{"compound": "acetylacetone (enol) adsorbed on bare Ru(10-10)", "system": "coverage 1.09 per nm², intact", "method": "r2SCAN+rVV10", "net Bader charge on the adsorbate [e]": -0.73, "work function change on adsorption [eV]": -0.87}